{"formula": "GaN:In (16.7 cat%), layered hexagonal structure with the layers fixed flat", "case": "Ga40In8N48 SQS supercell, one configuration, coherent with wurtzite (0001) at +1% biaxial strain", "xc": "r²SCAN+rVV10", "remark": "not checked against measurements", "lattice constant a [Å]": 3.269, "lattice constant c [Å]": 5.057}
{"formula": "o-HfO2", "sg": "Pca2_1", "case": "H–Ti complex (H_{i}–Ti_{Hf}), charge 0, spin 1/2, about C1 symmetry, nucleus: O with 1 H at 0.97 Å, 1 Ti at 2.15 Å and 2 Hf at 2.25 to 2.29 Å, 2.15 Å from the atom with the most spin", "xc": "PBEsol on HSE06 geometries", "remark": "the electron may be partly the host's own", "isotropic ¹⁷O hyperfine coupling a [MHz]": 3.34, "axial ¹⁷O hyperfine coupling b (A∥ = a + 2b) [MHz]": -1.26, "quadrupole coupling eQVzz/h of ¹⁷O [MHz]": -5.49, "net spin on the atom (in its Voronoi cell) [electrons]": 0.009}
{"formula": "[Ce(H2O)8]^3+ + C3H5O3^- <=> [Ce(C3H5O3)(H2O)7]^2+ + H2O (aqueous)", "case": "ligand, in any protonation state: L-lactate", "xc": "ωB97M-V/SMD//B3LYP-D4 with no outer waters", "remark": "this method missed its lab check; the method's mean absolute error on like measurements is 9.3 log units", "log10 of the binding constant at 25 °C": 7.0, "standard Gibbs energy of reaction at 25 °C [kJ/mol]": -40.1}
{"formula": "amorphous indium gallium zinc oxide with an atomic ratio of In:Ga:Zn = 4:1:1", "case": "nearest metal to an H on metal at an O vacancy holding one H (charge +1)", "xc": "LAK ΔSCF on r²SCAN geometries", "remark": "not checked against measurements; a learned potential made the glass", "scatter (1σ) of the core-level Ga 2p binding-energy shift (over 6 sites where that is Ga) [eV]": 0.22}
{"formula": "substitutional carbon (C_O) with additional fluorine near the a-Al2O3/a-InGaZnO4 heterointerface", "case": "at a depth of 1.2 Å in amorphous InGaZnO4 from interface 1", "xc": "HSE06", "remark": "one site in one model; its depth differs with its charge", "net spin moment (charge state -1) [μB]": 0.00}
{"formula": "hydroxylated monoclinic ZrO2(-111) surface (4.5 bridging OH/nm²)", "case": "Pt atom (bonded to 8 C) of intact adsorbed Pt(MeCp)Me3, adsorbate coverage of 0.75 per nm²", "xc": "PBEsol ΔSCF on r²SCAN+rVV10 geometries", "remark": "not checked against measurements; less sure for a transition metal in a compound", "core-level Pt 4f7/2 binding-energy shift (relative to Pt bonded to 8 C in gaseous Pt(MeCp)Me3) [eV]": -0.68}
{"formula": "β-MoSi2", "sg": "P6222", "case": "interstitial Mn", "xc": "r²SCAN with HSE06 band edges", "remark": "an unsure finite-size correction; a lower state may be missing; less sure for a partly filled d or f shell; a charge may not be stable; this method missed its lab check", "transition level above valence band (-1/-2) [eV]": 0.36, "transition level below conduction band (-1/-2) [eV]": 0.18}
{"formula": "wurtzite GaN", "sg": "P6_3mc", "case": "vacancy–Sc complex (Va_{N}–Sc_{Ga}), charge -1, spin 1, about Cs symmetry, nucleus: Ga with 3 N at 1.99 to 2.00 Å, 2.87 Å from the atom with the most spin", "xc": "r²SCAN on HSE06 geometries", "remark": "the ground state is unsure", "quadrupole coupling eQVzz/h of ⁶⁹Ga [MHz]": 11.2, "net spin on the atom (in its Voronoi cell) [electrons]": 0.269}
{"formula": "oxidative attack of peracetic acid on the Ge–Si bond of GeH2F–SiH3 (a cluster mimicking SiGe) in aqueous medium", "case": "stepwise oxidative pathway, 1 M etchant, 3 added explicit waters", "xc": "ωB97M-V/SMD//B3LYP-D4", "remark": "this method missed its lab check", "Gibbs energy of the reactant complex relative to the separated reactants (25 °C) [kJ/mol]": 21.2, "Gibbs energy of the first transition state relative to the separated reactants (Si-O forms, 25 °C) [kJ/mol]": 87.6, "Gibbs energy of the intermediate relative to the separated reactants (with the bond whole, 25 °C) [kJ/mol]": 74.9, "Gibbs energy of the second transition state relative to the separated reactants (Ge-O forms, Ge-Si breaks, O-O breaks and H transfer, 25 °C) [kJ/mol]": 91.7, "Gibbs energy of the product complex relative to the separated reactants (25 °C) [kJ/mol]": -429.2}
{"formula": "Ge-I", "case": "vanadium on a lattice site, at the measured lattice, charge -1, spin 1, about Td symmetry, nucleus: Ge with 4 Ge at 2.44 to 2.45 Å, 6.19 Å from the atom with the most spin, mean of 12 alike", "xc": "r²SCAN on HSE06 geometries", "remark": "the isotropic part lacks core polarization", "isotropic ⁷³Ge hyperfine coupling a [MHz]": 1.18, "axial ⁷³Ge hyperfine coupling b (A∥ = a + 2b) [MHz]": 0.10}
{"formula": "amorphous indium gallium zinc oxide with an atomic ratio of In:Ga:Zn = 2:1:2", "case": "Ga atom (bonded to 5 O; 3.79 Å from the defect) at an O vacancy with one H 2.3 Å away (charge -1; as H on metal; the missing O was bonded to 2 In and 1 Zn; the metals nearest to the vacant site are In at 1.6 Å, In at 1.8 Å, Zn at 2.3 Å, Zn at 2.8 Å and Zn at 3.3 Å)", "xc": "HSE06 on r²SCAN geometries", "remark": "such values missed their lab check; a learned potential made the glass; metals trap two of the electrons, and in HSE06 such forms are almost never as stable as charge +1", "quadrupole coupling C_Q of ⁷¹Ga [MHz]": -19.5}
{"formula": "TiSi2", "sg": "Cmcm", "case": "In diffusing interstitially, lattice constants a < c < b", "xc": "RPBE on r²SCAN geometries", "remark": "not checked against measurements; a lower, disordered structure isn't counted", "migration barrier (within the (010) plane) [eV]": 1.84, "migration barrier (in all three dimensions) [eV]": 2.32, "solution energy at the highest saddle (against bulk In) [eV]": 7.49}
{"formula": "amorphous indium gallium zinc oxide with an atomic ratio of In:Ga:Zn = 5:1:6", "case": "Zn atom (bonded to 4 O; 2.90 Å from the defect) (the higher in shift of 2 such) at interstitial H (charge -1; as H on metal; nearest metals Zn at 1.7 Å, Zn at 1.8 Å, Zn at 2.9 Å, Zn at 2.9 Å and In at 3.1 Å)", "xc": "r2SCAN", "remark": "not checked against measurements; a learned potential made the glass; usually not the lowest form at this charge; without the cell's charged background, about 0.2 eV higher per unit of positive charge; with the core hole its sign may differ", "initial-state Zn 1s binding-energy shift (relative to its element's mean in the defect-free film) [eV]": 0.35, "initial-state Zn 1s binding-energy shift (relative to the same atom without the defect) [eV]": -0.02}
{"formula": "amorphous indium gallium zinc oxide with an atomic ratio of In:Ga:Zn = 1:1:2", "case": "In atom (bonded to 6 O; to 5 O without the defect; 3.94 Å from the defect) at an O vacancy (charge +2; the missing O was bonded to 4 Zn; nearest metals Zn at 1.9 Å, Zn at 2.2 Å, Zn at 2.4 Å, Zn at 2.7 Å and Zn at 2.9 Å)", "xc": "r2SCAN", "remark": "not checked against measurements; a learned potential made the glass; without the cell's charged background, about 0.2 eV higher per unit of positive charge; with the core hole its sign may differ", "initial-state In 1s binding-energy shift (relative to its element's mean in the defect-free film) [eV]": 0.00, "initial-state In 1s binding-energy shift (relative to the same atom without the defect) [eV]": -0.30}
{"formula": "a free-standing (101) film of 4 cation layers cut from anatase (I41/amd) TiO2", "case": "2×1 cell, with 1 × (3 O replaced by 2 N) on each face per 39 Å² cell", "xc": "r²SCAN+rVV10", "remark": "not checked against measurements", "mean bond length of N bound to 3 cations (at the surface) [Å]": 1.91, "mean Bader charge of N bound to 3 cations (at the surface) [e]": -1.38, "mean bond length of O bound to 2 cations (at the surface) [Å]": 1.83, "mean Bader charge of O bound to 2 cations (at the surface) [e]": -1.06, "mean bond length of O bound to 3 cations (at the surface) [Å]": 1.99, "mean Bader charge of O bound to 3 cations (at the surface) [e]": -1.22}
{"formula": "alpha-quartz SiO2", "case": "Ge–Ga complex (Ge_{Si}–Ga_{Si}), charge 0, spin 1/2, about C1 symmetry, nucleus: O with 1 Si at 1.60 Å and 1 Ga at 1.78 Å, 2.75 Å from the atom with the most spin", "xc": "r²SCAN on HSE06 geometries", "remark": "HSE06, which gave the structure, may spread the hole too far; in a test radical the isotropic part was over 25% off the all-electron value", "isotropic ¹⁷O hyperfine coupling a [MHz]": -16.3, "axial ¹⁷O hyperfine coupling b (A∥ = a + 2b) [MHz]": -18.0}
{"formula": "B4 ZnO", "case": "Na–Cu complex (Na_{Zn}–Cu_{Zn}), charge -1, spin 1/2, about Cs symmetry, nucleus: O with 1 Cu at 1.86 Å, 2 Zn at 1.92 Å and 1 Na at 2.22 Å, 1.86 Å from the atom with the most spin", "xc": "HSE06", "net p spin on the atom (in its PAW sphere) [electrons]": 0.085}
{"formula": "Cu", "sg": "Fm-3m", "case": "adsorbed atomic I on the (111) surface, unreconstructed, with the B step (close-packed, with a triangular microfacet), on the vicinal (332) surface with terraces 11.7 Å wide, one I per 7.6 Å of step, with I at the step, bonded to 1 Cu of the step's edge and 1 Cu of the terrace", "xc": "PBEsol", "height above the unrelaxed step edge [Å]": 0.54, "offset from the unrelaxed step edge towards the lower terrace [Å]": 2.38, "shortest I-Cu distance [Å]": 2.53}
{"formula": "initially clean Ag(111) after adsorption of 13.9 F atoms per nm²", "case": "reaction HF(g) → F(surface) + 1/2 H2(g), 0.86 nm² supercell", "xc": "r²SCAN+rVV10", "remark": "this method missed its lab check; a rebuilt layer, which a real surface needn't reach", "mean reaction energy (from zero up to this coverage) [eV]": 0.26}
{"formula": "Co(0001) (clean surface)", "case": "ordered monolayer of the alkyne C8H6 (R-C≡CH → RCC* + ½ H2, R = phenyl), coverage 3.81 molecules nm⁻², 2 per surface cell", "xc": "rev-vdW-DF2", "mean number of bonds to the surface [per molecule]": 6, "mean bond length from the molecule's C to the surface's Co [Å]": 2.00}
{"formula": "aqueous reaction with reactants HF and Zn(OH)(TeH)(H2O)2 and products ZnF(OH)(H2O)2 and TeH2", "case": "un-ionized molecules at 1 M in pure water, without explicit solvation", "xc": "DLPNO-CCSD(T)/CBS//B3LYP-D4 plus ωB97M-V/SMD solvation", "remark": "checked against only a few measurements; the continuum hydrates HF too weakly", "Gibbs energy of reaction at 25 °C [kJ/mol]": 19.6}
{"formula": "Mg_Ga substituent at a Ga dangling-bond site with three N back-bonds near the SiO2/polar-Al0.25Ga0.75N interfaces", "case": "site in Al0.25Ga0.75N, distance to interface 1 = 0.6 Å, Al0.25Ga0.75N(0001) metal face next to SiO2", "xc": "HISS", "remark": "one site in one model; a metastable level in HSE06; includes a wider rearrangement of the stack; a broken-symmetry spin state; its depth differs with its charge; the same calculation in HSE06 missed its lab check", "transition level above valence band of Al0.25Ga0.75N (+2/+1) [eV]": 0.49}
{"formula": "gas-phase electron-impact dissociative ionization e + Cr(C6H6)(CO)3 → Cr(C6H6)(CO)2⁺ + CO + 2e", "xc": "ωB97M-V//ωB97X-D3(BJ)", "remark": "not checked against measurements; far from the other functionals; the double hybrid and the other functionals disagree", "thermochemical threshold energy at 0 K [eV]": 7.68}
{"formula": "indium gallium oxide (amorphous, 1 In per 2 Ga)", "case": "O atom (bonded to 3 Ga; 3.43 Å from the defect) at interstitial H (charge +1; as a hydroxyl; nearest metals Ga at 2.6 Å, Ga at 2.6 Å, Ga at 2.7 Å, Ga at 3.1 Å and In at 3.3 Å)", "xc": "HSE06 on r²SCAN geometries", "remark": "such values missed their lab check; a learned potential made the glass; includes a lasting rearrangement of the glass", "quadrupole coupling C_Q of ¹⁷O [MHz]": 6.18}